With r2SCAN, we obtain for Hf at the Σ19 (116)[1-10] symmetric tilt grain boundary in bcc Mo (one solute atom per 0.61 nm²) (remark: not checked against measurements) a free surface segregation energy E_seg (bulk Mo substitutional reference, most stable site on either fracture surface, exothermic negative) of -0.82 eV.